Calculated properties

With scalar-relativistic r2SCAN, we obtain for a pair of neutral Ar and I atoms in vacuum (lowest electronic state found, head-on collision, vs. center-of-mass energy) (remark: not checked against measurements) a minimum internuclear distance at a collision energy of 1000 eV of 0.600 Å and a minimum internuclear distance at a collision energy of 3000 eV of 0.4048 Å. Calculations on a pair of neutral Li and Ne atoms in vacuum (lowest electronic state found, head-on collision, vs. center-of-mass energy) with scalar-relativistic PBE0 (remark: not checked against measurements) yield a minimum internuclear distance at a collision energy of 1000 eV of 0.173 Å and a minimum internuclear distance at a collision energy of 3000 eV of 0.0871 Å.